We ran r2SCAN+rVV10 on LiGa2SnSb (space group R3m) and found that its heat of formation is -0.25 eV/atom.
When Zr₁₃Mg₄O₃₀ (space group No. 1) is calculated with r2SCAN, the heat of formation is -3.57 eV/atom.
When Pd₂Fe (space group No. 139) is calculated with r2SCAN, the heat of formation is -0.16 eV/atom.
We ran r2SCAN on Al₄AuCu (space group No. 123) and found that its heat of formation is -0.34 eV/atom.
We ran r2SCAN on Cs₆Lu₈O₁₈ (space group No. 2) and found that its heat of formation is -2.77 eV/atom.
When Mo₄Nb₅Hf (space group No. 166) is calculated with r2SCAN, the heat of formation is -0.11 eV/atom.
When Ni2Ir2Pt (space group I4/mmm) is calculated with r2SCAN, the heat of formation is -0.03 eV/atom.
We ran r2SCAN on CaTeO3 (space group P63mc) and found that its heat of formation is -2.06 eV/atom. Experiment gives CaTeO3 (phase not stated) a formation enthalpy of -1123 kJ/mol.
When V₄CP₃ (space group No. 194) is calculated with r2SCAN, the heat of formation is -0.85 eV/atom.
We ran r2SCAN on HgAg₃Pd₄ (space group No. 47) and found that its heat of formation is -0.12 eV/atom.
We ran r2SCAN+U on Cu₃GeO₄ (space group No. 12) and found that its heat of formation is -1.15 eV/atom.
We ran r2SCAN on In₄NiEu (space group No. 63) and found that its heat of formation is -0.43 eV/atom.
When CaF₂ (calcium fluoride) (space group No. 136) is calculated with r2SCAN, the heat of formation is -4.16 eV/atom. When CaF2 (fluorite, Fm-3m) is measured, the formation enthalpy is -4.2134 eV/atom (298 K).
We ran r2SCAN on SnHgSrBa (space group No. 129) and found that its heat of formation is -0.75 eV/atom.
When MoNb₂TaS₂ (space group No. 99) is calculated with PBEsol, the heat of formation is -0.71 eV/atom.
We ran r2SCAN on CuTaSi (space group No. 189) and found that its heat of formation is -0.30 eV/atom.
When TiCuGdLaO₆ (space group No. 1) is calculated with r2SCAN+U, the heat of formation is -3.10 eV/atom.
When HfGa₂ZnN₄ (space group No. 121) is calculated with HSE06, the heat of formation is -0.71 eV/atom.
When ScSe₂S (space group No. 63) is calculated with r2SCAN+rVV10, the heat of formation is -1.24 eV/atom.
When In₃Cd₂ (space group No. 220) is calculated with r2SCAN, the heat of formation is 0.11 eV/atom.
When TiZrBi₂O₇ (space group No. 76) is calculated with r2SCANh, the heat of formation is -2.49 eV/atom.
We ran r2SCAN on LiVS₂ (lithium vanadium disulfide) (space group No. 164) and found that its heat of formation is -1.37 eV/atom.
When Ni₂WTaB₂ (space group No. 31) is calculated with r2SCAN, the heat of formation is -0.53 eV/atom.
When L10 CuNi is calculated with r2SCAN, the heat of formation is 0.08 eV/atom.
When GaIrGe (space group No. 99) is calculated with r2SCAN, the heat of formation is -0.23 eV/atom.
We ran r2SCAN on Sb₅Te₄ (space group No. 164) and found that its heat of formation is -0.03 eV/atom.
When ilmenite-type TlSbO₃ is calculated with HSE06+D3, the heat of formation is -1.27 eV/atom.
We ran r2SCAN on Rb4SnO4 (space group P21/c) and found that its heat of formation is -1.62 eV/atom.
We ran r2SCAN on SnTe (tin(II) telluride) (space group No. 198) and found that its heat of formation is -0.24 eV/atom. Experimentally, SnTe (cubic, Fm-3m) has a formation enthalpy of -0.317 eV/atom.
We ran r2SCAN on YSrLiH₄F₂ (space group No. 107) and found that its heat of formation is -1.63 eV/atom.
We ran r2SCAN on Gd₂AsO₂ (space group No. 64) and found that its heat of formation is -2.91 eV/atom.
We ran r2SCAN on half-Heusler PbPdZr and found that its heat of formation is -0.64 eV/atom.